First-principles data

[HSE06 ΔSCF on r2SCAN+rVV10 geometries] fluorinated monoclinic HfO2(-111), with 18.3 F per nm², Al atom (bonded to 2 C, and to F of the surface) of intact adsorbed AlEt3, coverage 0.76 per nm² (remark: not checked against measurements; the surface is metastable, as it has a lower form; partly dissociated, with a bond stretched by over 18%; a bond of the surface opens): Al 2p3/2 BE shift vs. Al bonded to 3 C in AlEt3(g) = 1.32 eV
[optB86b-vdW] an antiparallel bilayer of MgCl2 on GaS in AbbA AcB stacking, sites lettered from the bottom, anions in capitals, strained to a common lattice (remark: not checked against measurements): total energy relative to the AbbA BaC-stacked bilayer = 53.24 meV per unit cell, spacing of the atomic planes bounding the van der Waals gap = 3.665 angstrom, electrostatic potential difference (vacuum above minus vacuum below) = 51.6 mV
[LDA on rescaled PBEsol geometries] Pt in Fm3̄m, solute element Fe at the (111)-oriented free surface, vicinal (332) face without reconstruction, 12.8 Å terraces separated by close-packed B ledges (triangular microfacets), one Fe solute per 8.3 Å of ledge, replacing an outermost-layer Pt atom at the centre of the terrace: μ(Fe) = 3.1 Bohr magnetons
[HSE06 (partly with r2SCAN force constants) + T-matrix and Boltzmann transport] α-Ga2O3 in R-3c, Fe on Ga's site, charge +2, 3 unpaired electrons, no free-carrier scattering, 1e20 defects/cm³ (remark: the same calculation in r2SCAN missed its lab check on dopants that give free carriers; the defect's scattering is probably a little low; leaves out scattering by the defect's spin or reorientation): mean phonon-defect scattering rate at 1.5 THz (force-constant perturbation only) = 1.9 ns⁻¹, mean phonon-defect scattering rate at 2 THz (force-constant perturbation only) = 7.8 ns⁻¹, mean phonon-defect scattering rate at 3 THz (force-constant perturbation only) = 87 ns⁻¹, mean phonon-defect scattering rate at 4 THz (force-constant perturbation only) = 74 ns⁻¹, mean phonon-defect scattering rate at 6 THz (force-constant perturbation only) = 82 ns⁻¹, mean phonon-defect scattering rate at 8 THz (force-constant perturbation only) = 110 ns⁻¹
[DD-r2SCAN] InP, Sn(In)–Hᵢ pair, most favourable atomic arrangement for each defect charge (remark: the pair may not be bound): Ω_rel for q = +2 with EF at the valence-band maximum = 16.7 Å³, charge-state +2 relaxation volume, Fermi level pinned to the conduction band edge = 44.8 Å³, lowest (most negative or least positive) strain derivative of the formation energy among defect orientations, (001) biaxial tension, charge state +2, Fermi level at the valence band maximum = -81 meV/%, maximum dE_f/dε over defect orientations for biaxial tensile strain in the (001) plane, q = +2, EF at the VBM = -61 meV/%, strain derivative of the defect formation energy for uniaxial stress along [110] (tensile strain positive), charge state +2, EF at the VBM, minimum over defect orientations = -56 meV/%, upper limit over orientations of the formation energy vs. tensile strain slope, uniaxial stress along [110], charge +2, Fermi energy at the valence band edge = -23 meV/%
[DD-PBE0 on HSE06 geometries] GaN, As(N)–As(N) pair, charge +1, spin 1/2, about Cs symmetry, nucleus: Ga with 4 N at 1.93 to 1.95 Å, 5.05 Å from the atom with the most spin, mean of 2 alike (remark: the isotropic part lacks core polarization): isotropic hf interaction constant a of ⁶⁹Ga = 14.3 MHz, ⁶⁹Ga anisotropic hyperfine parameter b (A∥ = a + 2b) = 2.92 MHz
[B3LYP-D4/C-PCM] the second transition state in the aqueous cleavage of the Ti-O bond of Ti(OH)3-OTi(OH)3 (a cluster model of TiO2) by H2SO4, 3 further explicit waters, etchant at 1 mol/L, its parts already together, a path on which the metal first binds the new group; at this point: H transfer: Ti–O distance to the leaving group = 1.959 angstrom, abs(ν_imag) = 736 cm-1
[transition-state theory on HSE06-D3(BJ)//r2SCAN+rVV10] α-cristobalite SiO2(101) with 4.9 single silanols per nm², reaction O-H* + Al(OMe)3 → O-Al(OMe)2* + MeOH (first ligand exchange), 1.63 nm² cell (remark: r2SCAN+rVV10 missed its lab check on barriers; the products lie above the transition state): log10(kf/s⁻¹) at 100 °C starting from the adsorbed pre-reaction complex = 9.4, log10(kf/s⁻¹) at 200 °C starting from the adsorbed pre-reaction complex = 9.8, log10(kf/s⁻¹) at 300 °C starting from the adsorbed pre-reaction complex = 10.0, log10(kf/s⁻¹) at 400 °C starting from the adsorbed pre-reaction complex = 10.2
[DFT (r2SCAN)] Al₃Ru₂ in I4/mmm, Bᵢ defect, p(B₂H₆) = p(H₂) = 1 bar, assuming no compound formation (remark: not checked against measurements): log10 of the equilibrium concentration of dissolved B in atoms per host atom at 100 °C = -8.2, log10 of the equilibrium concentration of dissolved B in atoms per host atom at 400 °C = -2.5
[r2SCAN+rVV10 with HSE06 band edges] BiSbTe3 in P2/m, Si on Sb's site, an ordered alloy (remark: a charge may not be stable; this method missed its lab check): highest stable charge state = 1 e, lowest stable charge state = -1 e
[LAK on r2SCAN geometries] amorphous indium zinc oxide with an atomic In:Zn ratio of 5:1, O atom (bonded to 4 In; 2.68 Å from the defect) at interstitial H (charge +1; as a hydroxyl; nearest metals In at 2.6 Å, In at 2.8 Å, In at 2.9 Å, In at 2.9 Å and In at 3.1 Å) (remark: such values missed their lab check; a learned potential made the glass): C_Q(¹⁷O) = 3.09 MHz
[CCSD(T) with measured sublimation enthalpies and rev-vdW-DF2's formation energy of the solid] overall reaction 5 TiCl₄(g) + 32 SiHCl₃(g) ⟶ Ti₅Si₃(s) + 29 SiCl₄(g) + 16 H₂(g): change in enthalpy on reaction, ΔH, at 298 K = -0.44 eV
[harmonic transition-state theory on r2SCAN+rVV10//rev-vdW-DF2] MoOCl₃* dissociation to MoOCl₂* + Cl* on CH₃/Mo(110) with 7.1 CH₃ species/nm², simulation cell of 1.12 nm² in the surface plane (remark: the same calculation in rev-vdW-DF2 missed its lab check on clean surfaces' barriers; the layer rearranges into a higher form than its reference, and a lower one may exist; the barrier may be too high, as the path starts above the reactants' lowest state; the saddle has no imaginary mode on a rigid slab; an earlier saddle may be higher; may be too fast, as any rise to the separated fragments isn't counted): base-10 logarithm of the forward reaction rate constant in s⁻¹ at 200 °C = 0.3, base-10 logarithm of the forward reaction rate constant in s⁻¹ at 300 °C = 2.5, base-10 logarithm of the forward reaction rate constant in s⁻¹ at 400 °C = 4.0
[harmonic transition-state theory on r2SCAN+rVV10//rev-vdW-DF2] H₂O₂(ads) → 2 OH(ads) on Ir(111) with 9.7 preadsorbed O atoms per nm², simulation cell of 1.03 nm² in the surface plane (remark: the same calculation in rev-vdW-DF2 missed its lab check on clean surfaces' barriers; a structure isn't fully relaxed; the layer rearranges into a higher form than its reference, and a lower one may exist; the search may have missed a lower arrangement of the layer; any barrier to entering the layer is left out): log10(reaction probability per collision from the gas) at 300 °C, site blocking by the layer ignored = -0.6
[rev-vdW-DF2] Al(N(CH₃)₂)Cl on the Al-terminated Ni₂Al₃(101̄1) surface (remark: this method missed its lab check): E_form (ref. Al(s), CH₄(g), NH₃(g), HCl(g), H₂(g)) = -1.32 eV
[rev-vdW-DF2] CH2OH adsorbed on Ru(0001) precovered with 1.3 dmpd per nm², 1.59 nm² cell, dmpd: 2,4-dimethylpentadienyl: q_ads (Bader) = -0.29 e, adsorption-induced work function shift Δφ = -0.08 eV, ω_max of the adsorbate (harmonic) = 3483 cm-1
[hybrid DFT (HSE06)] zinc-blende SiGe in F-43m, Ag on Si's site, an ordered alloy, charge -1, spin 1, about C3v symmetry, nucleus: Si with 4 Ge at 2.39 to 2.41 Å, 3.9 Å from the atom with the most spin, mean of 6 alike (remark: the ground state is unsure): ∫(ρ↑ − ρ↓) dV over the atom's Voronoi cell = 0.040 electrons, Ns↑ − Ns↓ in the atom's PAW sphere = 0.001 electrons, p-orbital spin population in the atom's PAW sphere = 0.010 electrons, d-orbital spin population in the atom's PAW sphere = 0.003 electrons
[hybrid DFT (HSE06)] W interstitial inside the layer of free-standing monolayer 2H-WTe₂ (remark: the spin is unsure; such sites, shapes and spins missed their lab check): total spin moment, charge state -2 = 2 Bohr magnetons
[r2SCAN on HSE06 geometries] Si, Zn(Si)–Liᵢ pair, charge 0, spin 1/2, about C1 symmetry, nucleus: Si with 4 Si at 2.36 to 2.37 Å, 3.82 Å from the atom with the most spin (remark: probably depends on the cell's size): ∫(ρ↑ − ρ↓) dV over the atom's Voronoi cell = 0.028 electrons
[HSEsol] Cu2O in Pn-3m, Cl on O's site next to a vacancy of O, in its lowest form at each charge (remark: the supercell may bias an open shell's anisotropy; not checked against measurements): minimum dE_f/dε over defect orientations for biaxial tensile strain in the (001) plane, charge state 0 = 7 meV/%, biaxial strain coefficient of the defect formation energy ((001) plane, tensile positive), highest value over all orientations, charge state 0 = 46 meV/%, dE_f/dε for uniaxial stress ∥ [110] (ε > 0 in tension, q = 0, min. over orientations) = -43 meV/%, strain derivative of the defect formation energy for uniaxial stress along [110] (tensile strain positive), charge state 0, maximum over defect orientations = 55 meV/%
[TASK] C on O's site with added F near the interface of amorphous SiO2 on amorphous InGaZnO4, 1.7 Å into the amorphous InGaZnO4 from interface 1 (remark: one site in one model; shallow levels aren't counted; the passivant doesn't stay bonded at the defect; includes a wider rearrangement of the stack): thermodynamically stable charge state with EF at the valence band maximum of amorphous InGaZnO₄ = 5 e, equilibrium charge state at EF = EC in a-InGaZnO₄ = -1 e
[PBEsol on HSE06 geometries] β-Si₃N₄, Irᵢ defect, charge +2, spin 1/2, about Ci symmetry, nucleus: Si with 4 N at 1.71 to 1.78 Å, 2.8 Å from the atom with the most spin, mean of 2 alike: ∫(ρ↑ − ρ↓) dV over the atom's Voronoi cell = 0.000 electrons
[PBE0-D3(BJ)//ωB97X-D3(BJ)] gaseous Cr(CO)4(PH3), name: tetracarbonyl(phosphine)chromium (remark: not checked against measurements): EA_vert = 1.49 eV, AEA = 1.78 eV, anion VDE = 2.08 eV
[DFT (r2SCAN)] AlSc in Pm3̄m, vacancy-mediated Cr diffusion, substituting for Sc, as a complex with a vacant Sc site (remark: not checked against measurements; the whole cell distorts, so it may depend on the cell's size; an upper bound; activation energies built on it missed their lab check): migration energy for three-dimensional diffusion = 1.64 eV, maximum saddle-point energy of the dopant-moving jumps, with the lowest dopant–vacancy pair as zero = 1.49 eV